First-principles data

K2SnSe3 (space group P-1) was studied in hybrid DFT (HSE06), where its theoretical band gap equals 2.63 eV.
SnCdTl2S4 (space group I-42m, no. 121) was studied in r2SCAN+rVV10, where its theoretical band gap equals 1.18 eV.
RuBiTe (space group P2_1/c, no. 14) was studied in hybrid DFT (HSE06), where its theoretical band gap equals 0.82 eV.
wurtzite-derived MoZn3N4 was studied in DD-r2SCANH with spin-orbit coupling, where its theoretical band gap equals 3.46 eV.
Within hybrid DFT (HSE06), Nb2SrBa3O9 (space group P6_3/m, no. 176) is found to have a theoretical band gap of 5.32 eV.
CdK2O2 (space group Pbcn, no. 60) was studied in hybrid DFT (HSE06), where its theoretical band gap equals 2.73 eV.
yellow-phase RbSnI3 (space group Pnma) was studied in HSE06+D3, where its theoretical band gap equals 2.52 eV.
Er6CsCI12 (space group R-3, no. 148) was studied in hybrid DFT (HSE06) (remark: 4f levels left out), where its theoretical band gap equals 0.99 eV.
silver metagermanate (space group P2_12_12_1, no. 19) was studied in G0W0 with spin-orbit coupling, where its theoretical band gap equals 1.58 eV. In the lab, Ag2GeO3 (phase not stated) shows a band gap of 1.8 eV.
Within hybrid DFT (HSE06), HgAg2GeSe2S2 (space group C2, no. 5) is found to have a theoretical band gap of 1.08 eV.
Cs2SiSe4 (space group C2/m, no. 12) was studied in hybrid DFT (HSE06), where its theoretical band gap equals 2.88 eV.
Au2CuLa2 (space group Immm, no. 71) was studied in DFT (r2SCAN), where its theoretical band gap equals 0.00 eV.